At the PET-OMat-S (machine-learned potential) level, orthorhombic BeZn$_3$S$_2$Se$_2$ in No. 38 (remark: without LO-TO splitting) shows a maximum zone-center phonon frequency (no LO-TO splitting) of 467 cm^-1. At the AM05 level, tetragonal MgGa$_2$Te$_4$ in No. 82 shows a calculated minimum vertical band gap of 1.530 eV. According to LDA, tetragonal BeZn$_3$S$_4$ in No. 121 has a harmonic average of the effective mass of holes over crystal directions of 0.409 mₑ. According to r²SCAN, tetragonal Ru$_3$InSi$_2$ in No. 123 has a formation energy of -0.47 eV atom⁻¹. According to r²SCAN, monoclinic HgSb$_2$S$_2$Cl$_2$ in No. 12 has a CBM effective mass of 0.27 mₑ. At the HSE06 level, In4TeN3 in Pm-3m (remark: doubtful: it includes the strain energy of another functional's geometry) shows a formation energy of 0.95 eV atom⁻¹. According to r²SCAN, trigonal HgSnSe in No. 156 (remark: without LO-TO splitting) has a maximum zone-center phonon frequency (no LO-TO splitting) of 150 cm^-1. According to RS-DDH, BaLa2SnO6 in R3 (+3% uniaxial strain along [0001]) has a calculated band gap of 5.45 eV. According to OFR2, TaNbMo in Imma (on the lattice of ZrNbMo) has a density of states within about 0.2 eV of the Fermi energy of 0.482 states/eV per atom. According to r²SCAN, rhombohedral Ba$_3$La$_4$O$_9$ in No. 148 has a lowest ω$_{opt}$(Γ) (< 0 if imaginary) of -185.0 cm^-1, an average electronic part of the relative permittivity of 4.010, a mean long-wavelength refractive index of 2.002 and an extraordinary minus ordinary refractive index of 0.020. At the AM05 level, rhombohedral Al$_7$P$_2$As$_4$Sb in No. 160 shows a calculated band gap of 0.30 eV. According to r²SCAN, RbTlSe in R3m has a harmonic average of the effective mass of holes over crystal directions of 0.939 mₑ. At the BLYP level, BaAg2SiS3Se in Cm shows a formation energy of -0.91 eV atom⁻¹. At the r²SCAN level, GaPOSe3 in P1 shows a volumetric mass density of 4.025 g cm⁻³, an average nearest-neighbor distance of 1.943 Å, a lattice parameter a of 5.494 Å, a unit-cell edge length b of 5.872 Å, a unit-cell parameter c of 5.920 Å and an avg. distance from Se to its 2 NNs of 2.311 Å. According to PBEsol, trigonal Mg$_2$CdP$_2$ in No. 156 has a harmonic average of the effective mass of holes over crystal directions of 0.329 mₑ, a Hill shear modulus of 28.03 GPa, an E$_{Hill}$ of 73.61 GPa, a second-order elastic constant C$_{11}$ of 115.5 GPa and a second-order elastic constant C$_{12}$ of 56.58 GPa. At the PBEsol+D3(BJ) level, rhombohedral MgCdS$_2$ in No. 160 (ε$_{biax}$ = -1.5% in the (0001) plane) shows an atomic volume of 22.9 A^3/atom. At the r²SCAN level, tetragonal KNaCdTe$_2$ in No. 119 shows a lowest ω$_{opt}$(Γ) (< 0 if imaginary) of 46.35 cm^-1, an average electronic part of the relative permittivity of 5.460 and a mean long-wavelength refractive index of 2.337. At the HSE06 level, rhombohedral Pb$_3$CdSe$_3$Te in No. 160 shows a formation energy of -0.55 eV atom⁻¹. According to PBEsol, Cu3Au-type MnPt$_3$ (ε$_{biax}$ = +2% in the (111) plane) has a lowest ω$_{opt}$(Γ) (< 0 if imaginary) of 112.5 cm^-1. At the HSE06 level, tetragonal TaNbMoAl in No. 99 shows an atomic volume of 16.7 A^3/atom. At the LDA level, tetragonal Hf$_3$TiRh$_2$ in No. 123 (remark: doubtful: it includes the strain energy of another functional's geometry) shows a formation energy of -0.61 eV atom⁻¹. According to rVV10, Hf2SnSe4Te2 in P3m1 has a lattice parameter a of 3.897 Å, a unit-cell parameter c of 19.41 Å, a volumetric mass density of 6.811 g cm⁻³ and an average nearest-neighbor distance of 2.781 Å. According to r²SCAN, tetragonal ZrTiCu$_4$In$_2$ in No. 123 has an electron-phonon resistivity at 300 K of 19.3 micro-ohm cm. According to OFR2, monoclinic Cs$_3$NaAu$_2$AsP in No. 6 has an atomic volume of 35.8 A^3/atom. According to MACE-MPA-0 (machine-learned potential), cubic Ba$_2$MnTeO$_6$ in No. 225 (ε$_{biax}$ = +0.75% in the (001) plane) (remark: not the ground state; without LO-TO splitting) has a maximum zone-center phonon frequency (no LO-TO splitting) of 662 cm^-1. According to r²SCAN, orthorhombic bismuth oxysulfide in No. 58 has a lowest ω$_{opt}$(Γ) (< 0 if imaginary) of 17.53 cm^-1. At the optPBE-vdW level, SrAlGaB2O7 in R3 shows an atomic volume of 14.7 A^3/atom. According to PBEsol+DMFT, 1T-vanadium disulfide (+2.25% [11$\bar{2}$0]/[0001] shear strain) has a maximum dynamically screened moment of a d shell in the paramagnetic state of 0.449 μ_B, a highest instantaneous on-site magnetic moment of the d electrons of 1.835 μ_B and a quasiparticle mass renormalization of 1.438. At the N12 level, cubic MgRh$_2$Ga in No. 225 (in the unit cell of MgRh$_2$Si) shows a density of states within about 0.2 eV of the Fermi energy of 0.280 states/eV per atom and a mean carrier speed at the Fermi energy of 7.893 10⁵ m/s. According to PET-OMat-S (machine-learned potential), trigonal Hg$_4$SiGe$_3$Te$_4$ in No. 156 (ε$_{biax}$ = -0.75% in the (0001) plane) has a lowest ω$_{opt}$(Γ) (< 0 if imaginary) of 35.46 cm^-1. According to PBEsol, D022 niobium trialuminide (ε$_{biax}$ = -2.4% in the (110) plane) has a density of states within about 0.2 eV of the Fermi energy of 0.155 states/eV per atom, a mean carrier speed at the Fermi energy of 2.891 10⁵ m/s, an E$_{strain}$ of 20.52 meV atom⁻¹ and an average in-plane normal stress (+ tensile, − compressive) of -9.190 GPa. At the r²SCAN level, triclinic PbCd$_5$Te$_3$S$_3$ in No. 1 shows a polycrystalline longitudinal sound velocity of 3.275 km s⁻¹, a polycrystalline transverse sound velocity of 1.481 km s⁻¹ and an elastic-constant Debye temperature T$_D$ of 158.1 K.